Simulation summary

Within rev-vdW-DF2, Ni(CH$_3$C(CH$_2$)CH$_3$)* on Al-terminated NiAl(100) (remark: this method missed its lab check) is found to have a formation energy with Ni(s), CH$_4$(g) and H$_2$(g) as reference states of 1.50 eV.